Simulation summary

[r2SCAN] In₂Ga₂Se₃S (space group Pm, No. 6): volume = 30.3 Å³ per atom
[RPA@r2SCAN] titanium niobium carbide TiNbC₂ (space group R3̄m, No. 166): formation energy = -0.81 eV per atom
[LDA] InGa₃Al₂P₂As₄ (space group P1, No. 1): formation energy = -0.38 eV per atom
[r2SCAN+SOC] yttrium zirconium phosphide YZrP₂ (space group R3̄m, No. 166): computed band gap = 0.00 eV
[mBEEF] strontium tin niobium oxide SrSnNb₂O₈ (space group C2/m, No. 12): volume = 16.7 Å³ per atom
[r2SCAN] lanthanum tantalum vanadium oxide La₂TaVO₈ (space group I4̄m2, No. 119): highest zone-centre vibration of the computed cell = 908.6 cm⁻¹, energy of mixing from LaVO4 and LaTaO4 in the I41/amd structure = 2.448 meV/atom
[BEEF-vdW] Zn₃S₂Se (space group P6₃mc, No. 186): formation energy = -0.81 eV per atom
[r2SCAN] CrNiIrPt intermetallic (space group Pmmm, No. 47): magnetic moment = 0.74 μB per atom